Simulation summary

InGa3As4 [I-42m]
functional: DFT (r2SCAN)
energy of formation: -0.43 eV per atom